DFT results

* cadmium-doped wurtzite ZnO (25% of cation sites), (0001) film, equibiaxial strain +2%, one SQS realization, cell contents Zn₃₆Cd₁₂O₄₈: r2SCAN (remark: not checked against measurements) piezoelectrically stiffened longitudinal sound velocity along the c axis 5.45 km/s
* Si in Fd3̄m, interstitial Cu at the 90° Shockley partial, Burgers vector 1/6⟨112⟩, line along ⟨110⟩, glide plane (111), core structure: glide set, with the single-period reconstruction, one defect per 15.4 Å of line: r2SCAN (remark: not checked against measurements) (+1/0) transition level above the bulk valence band maximum for the defect at the dislocation core 0.34 eV, charge transition level ε(+1/0) in the bulk, relative to the VBM 0.66 eV
* MFM capacitor of tetragonal (P4mm) KNbO₃ (001) with its TiN(001) top and bottom electrodes shorted, 17 cation planes thick, ending in KO, rock-salt TiN strained to fit the film, abrupt single-domain model, polarity named as it started, at the interface that the polarization points away from: r2SCAN+rVV10 (remark: not checked against measurements; the electrode is strained by up to 6.0%; the film lost most of its polarization as it relaxed) interplanar distance from the film's interfacial cation layer to the nearest electrode plane 2.67 angstrom, rumpling of the electrode's first atomic plane 0.89 angstrom, area-normalized Bader charge of the adjacent half-electrode 3.03 e/nm², average atoms-in-molecules (AIM) charge q(O) of the film's outermost oxygen -1.21 e, Δz_max of the film's O beyond its outermost cations 0.38 angstrom
* the second transition state in the aqueous cleavage of the Ge-N bond of Ge(OH)3-NHGeH3 (a cluster model of germanium oxynitride) by F⁻, 3 further explicit waters, etchant at 1 mol/L, associative path; at this point: H transfer: B3LYP-D4/C-PCM d(Ge–N) for the bond to the leaving group 1.958 angstrom, abs(ν_imag) 1053 cm-1
* Sr and Sn co-doped wurtzite GaN (12.5% and 12.5% of cation sites, respectively), fully relaxed, single Ga₃₆Sr₆Sn₆N₄₈ SQS: LDA (remark: not checked against measurements; the gap is narrow, which makes responses unsure) static dielectric tensor component ε11 = ε22 at constant strain (3 ∥ c) 11.92, static relative permittivity εr along c at constant strain 12.94
* TiCl₄ adsorbed on the Ti-precovered Si-terminated C54-TiSi₂(111) surface (17.6 Ti/nm²), lateral cell area: 1.36 nm²: rev-vdW-DF2 (remark: it may split as it lands) sum of net atomic Bader charges over the adsorbate -2.15 e, adsorbate-induced work function change 0.32 eV, ω_max of the adsorbate (harmonic) 278 cm-1
* CCCCC* → CCC* + C2* reaction on silicon-terminated PtSi(011) (axes b < a < c): optB88-vdW//rev-vdW-DF2 (remark: not checked against measurements; the surface itself rearranges) reaction energy at infinite separation of the adsorbed species 1.38 eV
* gas-phase ion-pair formation e⁻ + ZnMe(NHMe) → Zn(NHMe)⁺ + CH3⁻ + e⁻: CCSD(T)//ωB97X-D3(BJ) (remark: not checked against measurements; a ground state's spin is unsure; spin-contaminated) 0 K thermochemical threshold energy 11.02 eV
* t-ZrO₂:Ce (P42/nmc, Ce/total cations = 12.5%, dopants grouped on neighboring cation sites), supercell of Zr₂₈Ce₄O₆₄, σij = 0 for all components: r2SCAN+rVV10 (remark: not checked against measurements) mean optical dielectric constant 5.35
* β-Si3N4 in P63/m, interstitial Ag, in its lowest form at each charge: r2SCAN (remark: not checked against measurements) lowest principal elastic dipole moment at charge -1 and EF = Ev (positive sign: defect expands the lattice) 5.6 eV, P2 (principal elastic dipole components ordered P1 ≤ P2 ≤ P3, positive = expansive), q = -1, EF = E_VBM 7.6 eV, highest elastic dipole principal value for the defect with charge -1, Fermi level at the top of the valence band (expansion positive) 12.7 eV
* amorphous 1:1:4 indium-gallium-zinc oxide, O atom (bonded to 2 In and 2 Zn; 3.51 Å from the defect) at an O vacancy (charge +2; the missing O was bonded to 2 In and 2 Zn; nearest metals Zn at 2.4 Å, In at 2.4 Å, In at 2.4 Å, Zn at 2.9 Å and Zn at 3.4 Å): LAK on r2SCAN geometries (remark: such values missed their lab check; a learned potential made the glass) ¹⁷O C_Q 2.14 MHz
* fluorine interstitial in low-density a-InGaZnO₄ with a density of 5.24 g cm⁻³, site of a threefold-coordinated fluoride anion at charge -1, F bound to Zn at 2.13 and 2.17 Å and In at 2.28 Å, EF at the bottom of the conduction band, ½F₂ reference: HSE06 (remark: a learned potential made the glass; not checked against measurements; one site in one model) formation energy in charge state -1 -3.10 eV